Computed values

tetragonal Ag₂CoCu [P4/mmm] / EAM (force field) / bulk modulus K 135 GPa
orthorhombic MoN₂W [Pmm2], biaxial ε_∥ = +1%, (001) plane / DFT-PBE / distance from nitrogen to the furthest atom in its first coordination sphere 2.240 Å / out-of-plane strain normal to (001) -0.642 %
NbPt2S6 [C2/m] / DFT (LDA) / density of states N(E) averaged over approximately E_F ± 0.2 eV 0.562 states/eV per atom
hexagonal AlFHfN₂ [P6̄m2] / DFT-PBE / enthalpy of formation -1.57 eV/atom